Calculated properties

With PBEsol+D3(BJ), we obtain for As on the Te site (next to 3 Cd and 1 Mg) in Mg3Cd3S4Te2 [No. 156] (1-in-8 replacement) (remark: doubtful: it includes the strain energy of another functional's geometry) a substitution energy of 0.83 eV. With BLYP, we obtain for Se on the Si site (site 1 of 2) in β-B3Si (1-in-16 replacement) (remark: doubtful: it includes the strain energy of another functional's geometry) a substitution energy of 0.53 eV. With DFT (PBEsol), we obtain for H substituting for O in rutile VO2 [P42/mnm] (1 in 16) a substitution energy of 3.36 eV. Calculations on Sc on the Al site (site 1 of 2) in YInAl4N6 (yttrium indium aluminum nitride) [No. 8] (1-in-12 replacement) with r2SCAN+rVV10 yield a substitution energy of 0.07 eV.